Relaxed structures from a DFT study of C on As's site at the As core of the 30° Shockley partial in AlAs (F-43m)

They can include metastable forms and reference structures, such as a clean host or a free molecule. Learned potentials proposed many of the starting structures, and made any amorphous part.

The defect in the dipole's cell (Al288As287C, charge -1), relaxed in r2SCAN:
576
Lattice="21.4726 -19.6914 0.9582 20.3661 19.6914 -0.876 0 0 16.0645" pbc="T T T"
As 12.514 9.418 -0.375
Al 14.851 10.23 -0.253
Al 28.81 10.323 -0.315
As 17.202 6.118 -0.203
As 24.199 6.147 -0.177
Al 19.53 6.941 -0.172
Al 26.513 6.979 -0.233
As 19.514 9.403 -0.186
As 26.501 9.444 -0.236
Al 21.838 10.224 -0.182
As 14.878 12.694 -0.227
Al 17.212 13.509 -0.153
Al 24.171 13.508 -0.177
Al 17.25 3.652 -0.134
Al 24.26 3.687 -0.121
As 21.85 12.686 -0.147
As 17.275 15.969 -0.064
As 24.228 15.971 -0.101
Al 22.08 0.403 0.026
Al 19.608 16.801 -0.041
Al 15.023 0.348 0.065
Al 26.899 -2.861 0.222
As 12.69 -0.521 0.181
Al 12.55 -3.034 0.328
As 29.342 -6.948 0.383
As 31.694 -3.593 0.37
Al 31.672 -6.078 0.473
Al 10.695 -5.743 0.476
C 10.664 -3.708 0.466
As 8.477 -6.912 0.592
Al 6.197 -2.928 0.706
Al 34.053 -2.814 0.826
As 6.419 -0.448 0.798
Al 4.096 0.409 0.927
As 41.241 -0.426 1.07
Al 38.956 0.417 1.132
As 34.22 -0.37 1.227
As 4.271 2.868 1.198
Al 6.626 3.66 1.258
As 6.667 6.131 1.364
Al 34.544 3.76 1.48
As 34.581 6.21 1.52
Al 9.005 6.934 1.549
As 32.237 3.025 1.634
Al 11.348 10.269 1.609
As 11.4 2.792 1.689
As 13.696 6.12 1.712
Al 29.953 7.025 1.65
As 29.938 9.469 1.667
Al 13.736 3.651 1.794
Al 27.72 3.69 1.825
As 20.707 6.132 1.841
As 27.663 6.151 1.767
Al 16.03 6.944 1.79
Al 23.026 6.95 1.829
As 16.021 9.408 1.766
As 23 9.407 1.82
Al 18.351 10.226 1.819
Al 25.317 10.225 1.777
As 25.313 12.677 1.814
As 30.08 -0.426 1.916
As 18.453 2.855 1.888
As 25.416 2.861 1.893
Al 20.77 3.674 1.899
As 18.37 12.689 1.855
Al 20.696 13.509 1.869
Al 23.081 16.805 1.92
As 16.304 -0.429 2.036
As 23.245 -0.421 2.046
Al 18.598 0.4 2.02
Al 25.552 0.404 2.006
As 20.755 15.971 1.952
As 18.755 -16.812 2.208
Al 21.072 -15.983 2.171
As 21.14 -13.522 2.248
As 14.05 -3.711 2.217
As 21.064 -3.691 2.187
Al 9.761 -3.165 2.213
Al 16.359 -2.887 2.167
Al 23.383 -2.876 2.185
Al 11.642 0.381 2.236
Al 16.524 -12.682 2.31
Al 23.463 -12.702 2.257
As 16.526 -10.228 2.339
As 23.488 -10.242 2.283
Al 18.839 -9.418 2.29
Al 25.818 -9.431 2.329
As 18.813 -6.961 2.275
As 25.81 -6.97 2.298
Al 14.153 -6.158 2.339
Al 21.129 -6.149 2.254
As 28.094 -3.687 2.271
Al 30.419 -2.828 2.306
Al 32.215 0.672 2.3
Al 11.877 -9.393 2.402
As 11.841 -6.944 2.359
Al 28.138 -6.146 2.367
As 30.498 -10.276 2.467
As 32.841 -6.942 2.514
Al 7.257 -6.194 2.598
Al 35.187 -6.155 2.729
As 7.367 -3.757 2.65
As 35.244 -3.693 2.818
Al 37.601 -2.883 2.914
As 2.866 -0.417 2.904
Al 7.418 0.399 2.914
Al 0.569 0.418 2.994
As 9.568 -0.719 3.116
As 37.82 -0.429 3.126
Al 35.518 0.376 3.224
As 7.798 2.832 3.283
As 35.665 2.859 3.446
Al 33.418 7.048 3.533
Al 10.172 3.603 3.62
As 10.176 6.086 3.594
As 12.515 9.42 3.64
Al 31.142 3.838 3.672
As 31.099 6.273 3.658
Al 12.509 6.942 3.694
Al 28.775 10.243 3.695
As 14.963 2.857 3.83
As 28.887 2.867 3.822
As 17.218 6.141 3.811
As 24.186 6.132 3.837
Al 19.542 6.952 3.843
Al 26.498 6.956 3.781
As 19.52 9.411 3.829
As 26.468 9.409 3.778
Al 14.851 10.236 3.763
Al 21.843 10.227 3.832
As 14.876 12.703 3.791
Al 24.168 13.502 3.831
As 21.935 2.853 3.92
Al 17.28 3.684 3.879
Al 24.246 3.674 3.893
As 21.849 12.686 3.867
Al 17.212 13.515 3.867
As 24.23 15.961 3.893
As 26.688 -0.419 4.044
Al 22.058 0.396 4.036
Al 28.991 0.388 3.96
As 17.277 15.977 3.963
Al 19.615 16.808 3.978
As 12.988 -0.472 4.13
As 19.746 -0.418 4.058
Al 15.222 0.409 4.054
As 22.232 -16.811 4.164
Al 17.601 -15.992 4.233
Al 24.567 -15.989 4.169
As 17.545 -3.685 4.195
As 24.569 -3.696 4.213
Al 19.864 -2.875 4.171
Al 26.892 -2.867 4.246
As 17.667 -13.527 4.302
As 24.631 -13.526 4.259
Al 19.982 -12.705 4.265
Al 26.97 -12.724 4.325
As 26.998 -10.253 4.346
As 20 -10.244 4.293
Al 22.319 -9.427 4.29
As 15.327 -6.957 4.344
As 22.303 -6.968 4.268
Al 24.627 -6.154 4.292
Al 17.635 -6.142 4.277
Al 12.999 -2.949 4.286
As 13.033 -10.187 4.422
Al 15.356 -9.409 4.352
As 29.344 -6.949 4.4
As 10.755 -3.893 4.365
As 31.706 -3.587 4.383
Al 29.332 -9.428 4.453
Al 10.764 -6.295 4.456
Al 31.675 -6.077 4.489
As 8.412 -7.011 4.593
Al 6.187 -2.911 4.668
Al 34.086 -2.847 4.832
As 6.173 -0.438 4.839
Al 32.277 0.673 4.889
Al 3.937 0.434 4.96
As 41.261 -0.417 5.091
Al 38.95 0.412 5.166
As 4.249 2.881 5.219
As 34.415 -0.438 5.264
Al 6.614 3.669 5.281
As 6.66 6.136 5.388
Al 34.563 3.768 5.47
As 34.584 6.219 5.515
Al 9.004 6.931 5.571
Al 11.348 10.267 5.626
As 9.608 -0.651 5.679
As 11.44 2.809 5.683
As 32.276 3.005 5.651
As 13.706 6.137 5.726
Al 29.948 7.025 5.688
As 29.934 9.466 5.698
Al 13.759 3.674 5.801
Al 27.711 3.689 5.815
As 27.657 6.149 5.782
Al 23.025 6.947 5.847
Al 16.038 6.954 5.805
As 16.026 9.415 5.781
As 22.995 9.405 5.838
Al 18.356 10.229 5.835
Al 25.312 10.219 5.797
As 25.307 12.674 5.827
As 18.453 2.86 5.91
As 25.408 2.859 5.905
Al 20.771 3.674 5.921
As 20.706 6.132 5.859
As 18.377 12.69 5.869
Al 20.703 13.511 5.885
Al 23.105 16.799 5.933
As 30.271 -0.36 5.96
Al 25.521 0.401 6.029
As 20.774 15.971 5.965
As 16.293 -0.415 6.121
As 23.223 -0.426 6.058
Al 11.778 0.384 6.051
Al 18.596 0.406 6.072
As 18.753 -16.815 6.226
Al 21.073 -15.988 6.186
As 21.053 -3.692 6.191
Al 16.418 -2.874 6.225
Al 23.373 -2.88 6.197
As 21.141 -13.526 6.265
Al 16.527 -12.68 6.321
Al 23.466 -12.708 6.272
As 16.524 -10.227 6.347
As 23.491 -10.244 6.3
Al 18.837 -9.416 6.302
Al 25.821 -9.428 6.343
As 18.811 -6.959 6.283
As 25.817 -6.963 6.313
Al 21.126 -6.148 6.266
As 14.122 -3.704 6.329
As 28.118 -3.666 6.285
Al 9.582 -3.04 6.345
Al 30.448 -2.791 6.318
Al 14.173 -6.162 6.37
Al 28.148 -6.132 6.382
As 30.497 -10.279 6.486
Al 11.889 -9.434 6.479
As 11.872 -6.989 6.509
As 32.84 -6.944 6.531
Al 7.254 -6.211 6.613
As 7.271 -3.762 6.667
Al 7.534 0.387 6.72
Al 35.184 -6.155 6.755
As 35.234 -3.693 6.858
Al 37.589 -2.874 6.938
As 2.872 -0.426 6.982
Al 0.579 0.416 7.04
As 37.771 -0.413 7.166
Al 35.469 0.447 7.3
As 7.83 2.805 7.276
As 35.659 2.909 7.471
Al 10.193 3.58 7.626
As 10.184 6.07 7.609
Al 33.427 6.993 7.554
Al 31.117 3.761 7.666
As 31.108 6.209 7.668
Al 12.512 6.938 7.712
As 12.516 9.417 7.658
Al 28.777 10.258 7.717
As 28.848 2.883 7.83
As 17.209 6.133 7.829
Al 26.501 6.955 7.8
As 19.517 9.41 7.846
As 26.472 9.413 7.796
Al 14.853 10.231 7.78
As 14.881 12.695 7.805
Al 29.019 0.434 7.913
As 14.936 2.853 7.851
As 21.946 2.857 7.938
Al 17.267 3.672 7.9
Al 24.256 3.678 7.912
As 24.188 6.135 7.856
Al 19.536 6.949 7.861
Al 21.841 10.228 7.85
As 21.856 12.691 7.885
Al 17.216 13.511 7.88
Al 24.179 13.51 7.853
As 24.242 15.975 7.927
As 26.715 -0.412 8.033
As 17.287 15.97 7.968
Al 19.626 16.8 7.991
As 19.78 -0.421 8.076
Al 15.06 0.401 8.095
Al 22.077 0.401 8.059
As 22.232 -16.812 8.183
Al 24.564 -15.989 8.192
As 17.589 -3.696 8.234
As 24.566 -3.691 8.227
Al 19.895 -2.878 8.199
As 12.72 -0.432 8.213
Al 17.607 -15.981 8.253
As 17.665 -13.517 8.319
As 24.63 -13.527 8.281
Al 19.981 -12.7 8.281
Al 26.965 -12.716 8.344
As 19.996 -10.238 8.309
Al 22.318 -9.424 8.304
As 22.301 -6.963 8.283
Al 17.65 -6.152 8.297
Al 24.627 -6.151 8.306
Al 12.941 -2.888 8.326
Al 26.894 -2.862 8.254
As 26.996 -10.248 8.362
Al 15.365 -9.428 8.371
As 15.345 -6.975 8.362
As 29.342 -6.948 8.415
As 31.694 -3.593 8.402
As 13.059 -10.254 8.457
Al 29.331 -9.425 8.468
Al 10.687 -6.136 8.505
Al 31.672 -6.078 8.506
As 10.628 -3.65 8.511
As 8.393 -6.986 8.623
Al 6.205 -2.904 8.731
As 6.474 -0.438 8.828
Al 34.052 -2.814 8.859
Al 4.124 0.403 8.959
As 41.251 -0.427 9.101
Al 38.963 0.416 9.164
As 4.275 2.864 9.227
As 34.219 -0.369 9.259
Al 6.625 3.663 9.283
As 6.668 6.133 9.392
Al 34.543 3.764 9.515
As 34.577 6.216 9.56
Al 9.007 6.933 9.58
Al 11.349 10.269 9.641
As 11.391 2.771 9.731
As 32.236 3.027 9.668
As 13.693 6.115 9.747
Al 29.951 7.015 9.687
As 29.935 9.458 9.705
Al 13.732 3.644 9.832
As 27.66 6.145 9.801
Al 16.028 6.942 9.824
As 16.021 9.407 9.8
Al 25.309 10.215 9.815
As 30.079 -0.425 9.949
As 18.455 2.859 9.923
As 25.414 2.858 9.927
Al 20.771 3.674 9.934
Al 27.719 3.684 9.859
As 20.706 6.132 9.874
Al 23.024 6.946 9.864
As 22.993 9.403 9.855
Al 18.352 10.227 9.853
As 18.374 12.69 9.888
As 25.301 12.668 9.852
Al 20.702 13.511 9.903
Al 25.551 0.401 10.04
As 20.773 15.973 9.988
Al 23.105 16.805 9.965
As 16.305 -0.424 10.075
As 23.243 -0.423 10.079
Al 18.601 0.403 10.056
As 18.758 -16.813 10.24
Al 21.075 -15.985 10.202
As 21.059 -3.69 10.227
Al 16.415 -2.882 10.235
Al 23.38 -2.878 10.22
As 21.141 -13.524 10.279
Al 16.522 -12.682 10.345
Al 23.464 -12.703 10.288
As 23.488 -10.242 10.314
Al 18.836 -9.416 10.324
As 18.812 -6.959 10.311
As 25.809 -6.97 10.329
Al 21.128 -6.148 10.288
As 14.119 -3.711 10.318
As 28.093 -3.687 10.302
Al 30.418 -2.827 10.337
Al 11.644 0.364 10.324
Al 32.214 0.673 10.333
As 16.522 -10.227 10.376
Al 25.817 -9.432 10.36
Al 14.176 -6.167 10.371
Al 28.137 -6.146 10.399
As 30.499 -10.277 10.498
Al 11.889 -9.441 10.466
As 11.873 -6.997 10.464
As 32.842 -6.943 10.546
Al 7.247 -6.222 10.666
As 7.244 -3.779 10.74
Al 9.552 -3.035 10.706
Al 35.188 -6.155 10.761
As 35.247 -3.693 10.848
Al 37.605 -2.884 10.943
As 2.888 -0.416 10.938
Al 0.583 0.416 11.024
Al 7.397 0.42 10.992
As 37.82 -0.429 11.155
Al 35.519 0.376 11.254
As 7.785 2.85 11.317
As 9.548 -0.643 11.36
As 35.666 2.859 11.477
As 10.174 6.087 11.627
Al 33.418 7.049 11.582
Al 10.165 3.604 11.657
Al 31.142 3.839 11.707
As 31.099 6.274 11.696
Al 12.508 6.941 11.729
As 12.515 9.419 11.673
Al 28.775 10.242 11.736
As 17.216 6.138 11.845
Al 26.498 6.955 11.815
As 26.467 9.408 11.813
Al 14.851 10.235 11.796
As 14.876 12.703 11.822
As 14.959 2.852 11.866
As 28.887 2.867 11.857
Al 17.277 3.681 11.913
Al 24.246 3.673 11.927
As 24.186 6.131 11.871
Al 19.541 6.951 11.877
As 19.519 9.409 11.863
Al 21.842 10.226 11.869
As 21.849 12.685 11.904
Al 17.213 13.515 11.898
Al 24.168 13.502 11.877
Al 28.991 0.388 11.994
As 21.935 2.852 11.954
As 17.278 15.976 11.993
As 24.228 15.961 11.962
Al 19.617 16.808 12.008
As 19.745 -0.418 12.094
As 26.688 -0.419 12.077
Al 15.219 0.404 12.099
Al 22.058 0.396 12.07
As 22.236 -16.813 12.195
Al 24.57 -15.99 12.201
As 24.569 -3.697 12.246
Al 19.867 -2.875 12.223
As 12.984 -0.478 12.205
Al 17.602 -15.992 12.265
As 17.668 -13.527 12.334
As 24.633 -13.528 12.289
Al 19.982 -12.705 12.296
As 20 -10.244 12.325
Al 22.32 -9.427 12.321
As 22.304 -6.968 12.301
Al 24.627 -6.154 12.324
Al 17.636 -6.141 12.317
As 17.549 -3.685 12.273
Al 26.892 -2.867 12.279
Al 26.971 -12.725 12.356
As 26.999 -10.253 12.377
Al 15.355 -9.405 12.392
As 15.326 -6.953 12.388
As 29.344 -6.948 12.43
As 31.706 -3.587 12.413
Al 12.994 -2.955 12.37
As 13.034 -10.186 12.496
Al 29.332 -9.427 12.483
Al 10.762 -6.293 12.538
Al 31.675 -6.077 12.52
As 10.755 -3.89 12.625
As 8.411 -7.012 12.65
Al 6.181 -2.904 12.792
Al 34.086 -2.847 12.861
As 6.172 -0.429 12.912
Al 32.277 0.672 12.921
Al 3.934 0.437 13.009
As 41.262 -0.417 13.117
Al 38.95 0.411 13.194
As 34.415 -0.439 13.294
As 4.245 2.884 13.256
Al 6.608 3.673 13.325
As 6.658 6.139 13.423
Al 34.565 3.764 13.504
As 34.588 6.213 13.554
Al 9.002 6.934 13.604
As 11.43 2.809 13.716
As 32.278 3.004 13.684
Al 29.95 7.035 13.725
As 29.938 9.477 13.737
Al 11.347 10.267 13.658
Al 13.751 3.666 13.838
Al 27.712 3.694 13.849
As 13.704 6.131 13.76
As 27.66 6.155 13.817
Al 16.034 6.949 13.839
As 16.023 9.411 13.814
Al 25.317 10.225 13.835
As 9.622 -0.724 13.916
As 18.449 2.854 13.943
As 25.41 2.862 13.938
As 20.706 6.13 13.892
Al 23.026 6.949 13.881
As 23 9.406 13.872
Al 18.353 10.226 13.868
As 18.372 12.687 13.902
As 25.314 12.678 13.867
Al 20.697 13.508 13.92
As 30.272 -0.361 13.992
Al 20.768 3.672 13.955
As 20.758 15.969 14.002
Al 23.083 16.8 13.981
As 23.226 -0.425 14.091
Al 11.76 0.389 14.133
Al 18.591 0.399 14.107
Al 25.523 0.404 14.062
Al 21.074 -15.988 14.217
As 21.061 -3.693 14.232
Al 23.379 -2.879 14.233
As 16.288 -0.425 14.159
As 18.754 -16.816 14.257
As 21.143 -13.526 14.295
Al 23.468 -12.708 14.303
As 23.493 -10.245 14.331
Al 18.839 -9.417 14.335
As 18.813 -6.961 14.319
As 25.818 -6.964 14.345
Al 21.127 -6.15 14.301
As 28.119 -3.666 14.316
Al 16.359 -2.884 14.29
Al 16.529 -12.679 14.354
As 16.527 -10.226 14.382
Al 25.822 -9.429 14.375
Al 14.15 -6.141 14.403
Al 28.149 -6.132 14.414
As 14.047 -3.691 14.445
Al 30.45 -2.791 14.35
As 30.496 -10.277 14.517
Al 11.879 -9.382 14.544
As 11.845 -6.933 14.612
As 32.839 -6.943 14.563
Al 7.259 -6.192 14.683
Al 35.183 -6.155 14.786
As 7.348 -3.748 14.752
Al 9.758 -3.158 14.816
Al 7.536 0.38 14.806
As 35.232 -3.693 14.888
Al 37.587 -2.875 14.967
As 2.849 -0.425 15.017
Al 0.564 0.419 15.072
As 37.772 -0.414 15.195
Al 35.47 0.443 15.331
As 7.827 2.808 15.317
As 35.662 2.904 15.503
As 10.181 6.077 15.641
Al 33.427 6.999 15.586
Al 10.19 3.59 15.66
Al 31.118 3.763 15.698
As 31.11 6.211 15.7
Al 12.511 6.94 15.744
Al 29.02 0.435 15.945
As 14.918 2.816 15.883
As 28.85 2.885 15.862
As 21.949 2.861 15.97
As 19.783 -0.421 16.108
As 26.717 -0.411 16.065
As 22.227 -16.81 16.217
Al 24.559 -15.985 16.228
Al 19.889 -2.878 16.231
Al 17.608 -15.982 16.284
As 24.629 -13.524 16.314
Al 19.984 -12.701 16.312
As 20 -10.24 16.34
Al 22.32 -9.425 16.336
As 22.304 -6.965 16.315
Al 17.641 -6.155 16.329
Al 24.629 -6.151 16.338
As 17.583 -3.7 16.265
As 24.573 -3.692 16.259
As 17.668 -13.519 16.35
Al 26.965 -12.715 16.38
As 26.996 -10.248 16.396
Al 15.365 -9.417 16.402
As 15.336 -6.968 16.394
As 13.062 -10.249 16.489
Al 29.33 -9.425 16.5
